Computed values

Compound; Space group; System; Theory; Remark; Result
orthorhombic NpSb₂ (neptunium diantimonide); Cmce; (110) surface, 8.6 Å film; LDA; doubtful: it includes the strain energy of another functional's geometry; surface energy γ 0.90 J/m²
trigonal SrCaZn₂Si₂; P3̄m1; (112̄0) surface, 8.4 Å film; HISS; -; computed energy band gap 0.90 eV
rhombohedral CsLaTe₂; R3m; point defect As_{Te} (site 1 of 2), 1 in 14; PET-OMat-S (machine-learned potential); -; energy of substitution 1.85 eV
orthorhombic Sc₂Te₃ (scandium sesquitelluride); Fddd; (100) surface, 6.1 Å film; mBEEF; -; IP 5.11 eV
rhombohedral Y₈Ge₃TeSe₄; R3̄m; point defect I_{Se} (site 1 of 2), 1 in 8; PBEsol; -; density of electronic states g(E) within roughly 0.4 eV on either side of the Fermi level 0.293 states/eV per atom
hexagonal YInO₃ (yttrium indate); P6₃cm; point defect W_{Y} (site 2 of 2), 1 in 6; optB88-vdW; doubtful: it includes the strain energy of another functional's geometry; energy of substitution 7.48 eV
Ni₄Al; -; film with its surfaces parallel to the (001) planes, about 7 Å thick, with Mo for the outermost Al; PBEsol+DMFT; -; computed energy band gap 0.00 eV
kesterite CZGeS; -; point defect Rh_{Ge}, 1 in 4; r²SCAN; -; "total magnetic moment per cell 1 Bohr magnetons; maximum site-projected spin moment 0.603 Bohr magnetons"
In4P3As; Pm; neutral In vacancy (site 8 of 8), 32-atom cell; BEEF-vdW; -; computed energy gap between occupied and unoccupied states 0.000 eV
NaCrSe2; R3m; -; r²SCAN; -; "a-axis lattice constant 3.745 Å; c-axis length 20.73 Å; mass per unit volume 4.608 g/cc; mean nearest-neighbor separation 2.669 Å; minimum atomic pair distance r_min 2.563 Å"
Y3Zn2Ga; P4/mmm; neutral Zn vacancy, 24-atom cell; r²SCAN; -; density of electronic states g(E) within roughly 0.4 eV on either side of the Fermi level 0.742 states/eV per atom
TaSnPtS6; Cm; sheet, 1 layer; optB86b-vdW; -; density of electronic states g(E) within roughly 0.2 eV on either side of the Fermi level 0.398 states/eV per atom
La2Pt3AgSi4; P-4m2; Ge substituting for Si (site 1 of 3), 25% Ge; HSE06; -; density of electronic states g(E) within roughly 0.4 eV on either side of the Fermi level 0.353 states/eV per atom
ZrIn2; I41/amd; (001) surface, 13.6 Å film; r²SCAN; -; "mean nearest-neighbor separation 3.040 Å; z_max − z_min of the slab's atomic positions 11.89 Å; minimum atomic pair distance r_min 2.991 Å"
monoclinic SnGe₂SiO₈; P2/m; -; PBEsol; -; compression modulus 231 GPa
orthorhombic ScSeCl; Pmmn; isolated sheet, 1 layer; r2SCAN+D3(BJ); -; IP 6.35 eV
monoclinic Ba₂SiS₄ (barium orthothiosilicate); P2₁/m; point defect Liᵢ⁰, 28-atom cell, from the pure elements; HSE06; doubtful: it includes the strain energy of another functional's geometry; defect formation enthalpy ΔHf 1.05 eV
AmCl3; P63/m; (0001) surface, 4.1 Å film; HSE06; doubtful: the result may have an error that comes from the set-up or the analysis; maximum site-projected spin moment 5.732 Bohr magnetons
rhombohedral YScO₃ (yttrium orthoscandate); R3̄; -; HSE03+SOC; -; computed minimum direct energy gap 6.077 eV
monoclinic Ta₆MoC₇; C2/m; point defect V_{Ta}⁰ (site 1 of 3), 42-atom cell, from the pure elements; HSE06; doubtful: it includes the strain energy of another functional's geometry; defect formation enthalpy ΔHf 3.97 eV
ScHI2; R3m; -; HSE06+D3(BJ); -; compression modulus 36 GPa
monoclinic Ca₂LaYIr₂Zn₂; C2; -; r²SCAN; -; "mean separation ⟨d⟩ between lanthanum and its 7 closest neighbors 3.088 Å; mean separation ⟨d⟩ between yttrium and its 7 closest neighbors 3.033 Å"
tetragonal WRu₂Al; P4/mmm; -; r²SCAN; -; "density of electronic states g(E) within roughly 0.2 eV on either side of the Fermi level 0.524 states/eV per atom; mean Fermi speed 5.173 10⁵ m/s"
rhombohedral SrZn₂In; R3m; point defect V_{Zn}⁰ (6-fold site), 32-atom cell; r²SCAN; -; density of electronic states g(E) within roughly 0.4 eV on either side of the Fermi level 0.471 states/eV per atom